Computed values

Task: estimate the transition-state theory on rev-vdW-DF2//r2SCAN+rVV10 (no better than guessing on published processes) result for the initial uptake of bis(ethylcyclopentadienyl)ruthenium after the inhibitor N,N-dimethylaniline (100 Pa; a layer with a one-molecule gap in each cell wherever it stays) on bare Ru(0001) versus methylated amorphous SiO2 (SiOCH model) with 2.8 Si-CH3 per nm² and 1.4 OH per nm² (P_prec = 10 Pa) (remark: this method missed its lab check on sticking probabilities; first steps on ideal surfaces, not a film's selectivity; one patch of a glass that a learned potential made; the slab may have a lower form; this approach missed its lab check on selectivity; uptake on Ru(0001) is rough; uptake on SiOCH may be too high).
Answer: log10 of the uptake selectivity for Ru(0001) over SiOCH (ratio of rates) at 250 °C 17.8 and log10 of the uptake selectivity for Ru(0001) over SiOCH (ratio of rates) at 350 °C 15.0